r2SCAN + T-matrix and Boltzmann transport predicts that a Ge(Zn) center in indium gallium zinc oxide (ZnInGaO4) (space group R3m) (single-mode RTA at T = 300 K, ordered approximant, net defect charge +2 e, 1×10²⁶ defects/m³, e-ph scattering omitted) (remark: this method missed its lab check on dopants that give free carriers; the defect's scattering is probably a little low; the real, disordered material conducts heat much less well) has a phonon mean free path Λ corresponding to a normalized cumulative thermal conductivity of 50% of 200 nm.